* Cs₃Se₄U (#13): HSE computed minimum direct energy gap 2.01 eV
* AgSSeY (#35): HSE computed minimum direct energy gap 1.84 eV, computed SOC-corrected band gap 1.83 eV
* O₇Ti₂V₂ (#1): HSE computed minimum direct energy gap 2.23 eV
* Cl₆Li₂Mn (#14): HSE computed minimum direct energy gap 2.16 eV
* CoTe₄Y₅ (#87): HSE computed minimum direct energy gap 0.59 eV, computed SOC-corrected band gap 0.49 eV
* KBH4 (R-3m): HSE computed minimum direct energy gap 7.67 eV, computed SOC-corrected band gap 7.39 eV
* BaP₂S₈U (#135): HSE computed minimum direct energy gap 2.58 eV
* Cs₃LaPm₂S₆ (#12): HSE (remark: 4f levels left out) computed minimum direct energy gap 3.32 eV
* Na₃PmSe₆Tb₂ (#12): HSE (remark: 4f levels left out) computed minimum direct energy gap 3.04 eV
* CaMoN₂O (#1): HSE computed minimum direct energy gap 1.74 eV, computed SOC-corrected band gap 1.73 eV
* CaMg₄O₁₂V₃ (#9): HSE computed minimum direct energy gap 2.73 eV
* As₂MgSe₄ (#12): HSE computed minimum direct energy gap 1.45 eV, computed SOC-corrected band gap 1.23 eV
* NaOsOCl4 (C2/m): r2SCAN+rVV10 computed minimum direct energy gap 0.43 eV, computed SOC-corrected band gap 0.32 eV
* Cl₄HPu (#2): HSE computed minimum direct energy gap 3.45 eV
* GeMnRb₂S₄ (#70): HSE computed minimum direct energy gap 3.17 eV
* Ag3Mo3O9(AsO4) (P-1): HSE computed minimum direct energy gap 2.84 eV, computed SOC-corrected band gap 2.78 eV